First-principles data

With rev-vdW-DF2, we obtain for the surface reaction SiH(CH₃)₃_ads → Si(CH₃)₃_ads + H_ads on Mo(110) with 10.7 × 10¹⁴ cm⁻² of preadsorbed F (1.12 nm² surface supercell) (remark: this method missed its lab check on clean surfaces' barriers; the layer has a lower arrangement that the search missed; the layer rearranges into a higher form than its reference, and a lower one may exist; any barrier to entering the layer is left out) an energy of the transition state relative to the gas-phase reactant of -0.93 eV.
With optB88-vdW//rev-vdW-DF2, we obtain for the reaction Rh(hfac)(CO)2* → Rh(CO)2* + hfac* on Rh(111) precovered with 11.4 Al per nm² (1.57 nm² cell, hfac: hexafluoroacetylacetonate) (remark: the same calculation in rev-vdW-DF2 missed its lab check on clean surfaces' barriers; the layer has a lower arrangement that the search missed; the surface itself rearranges; the search may have missed a lower arrangement of the layer) an energy of the transition state relative to the gas-phase reactant of -5.04 eV.
With r²SCAN+rVV10//rev-vdW-DF2, we obtain for the dehydrogenation of the ethyl ligand, Ru(C2H5)Cp(CO)2* → Ru(C2H4)Cp(CO)2* + H*, on Ru(101̄5) bearing 4.1 C₂H₅ per nm² (1.69 nm² surface supercell) (remark: the same calculation in rev-vdW-DF2 missed its lab check on clean surfaces' barriers; any barrier to entering the layer is left out) an energy of the transition state relative to the gas-phase reactant of -1.37 eV.
With rev-vdW-DF2, we obtain for the reaction SiH3N(CH3)2* → N(CH3)2* + SiH3* on Si-terminated IrSi(011) (axes b < a < c) precovered with 5.1 F per nm² (1.57 nm² surface supercell) (remark: this method missed its lab check on clean surfaces' barriers; the surface itself rearranges; any barrier to entering the layer is left out; only an estimate, as no saddle converged) an energy of the transition state relative to the gas-phase reactant of -0.29 eV.
With RPBE//rev-vdW-DF2, we obtain for Ta(CH₃)₃Cl₂* → Ta(CH₂)(CH₃)₂Cl₂* + H* on Si-terminated TaSi₂(101̄2) with 11.8 Si/nm² preadsorbed (1.53 nm² surface supercell) (remark: the surface itself rearranges; only an estimate, as no saddle converged) an energy of the transition state relative to the gas-phase reactant of 2.22 eV and an energy of the transition state less that on the clean surface, both relative to the gas of 0.79 eV.
Calculations on the elementary step SiH₂Cl₂* → SiH₂Cl* + Cl* on the Si termination of Mo₃Si(110) at 17.7 nm⁻² Mo precoverage (1.35 nm² surface supercell) with rev-vdW-DF2 (remark: this method missed its lab check on clean surfaces' barriers; a reactant or product has no intact minimum; further bonds break past the saddle) yield an energy of the transition state relative to the gas-phase reactant of -1.19 eV.
With rev-vdW-DF2, we obtain for the reaction AlI3* → AlI2* + I* on Al/Ir-terminated IrAl(110) precovered with 4.9 I per nm² (1.02 nm² cell) (remark: this method missed its lab check on clean surfaces' barriers; any barrier to entering the layer is left out) an energy of the transition state relative to the gas-phase reactant of -0.48 eV.
Calculations on BHF₂(ads) → BHF(ads) + F(ads) on the Ir(100) surface with RPBE//rev-vdW-DF2 (remark: the path may rise further; only an estimate, as no saddle converged; a reactant or product has no intact minimum; further bonds break past the saddle) yield an energy of the transition state relative to the gas-phase reactant of 0.10 eV.